formula; space group; method; remark; ratio of bulk modulus to shear modulus; longitudinal wave velocity [km/s]; transverse speed of sound [km/s]; Debye sound velocity v_D [km/s]; Debye temperature T_D [K]; theoretical minimum κ_L [W/m-K]
UOs2Si2; I4/mmm; DFT (r2SCAN); metallic, and in good metals electrons carry most of the heat; 1.87; 4.91; 2.75; 3.06; 356; 0.89
CrNi12Ga3; P4/mmm; DFT (r2SCAN); metallic, and in good metals electrons carry most of the heat; 2.11; 6.03; 3.25; 3.63; 485; 1.4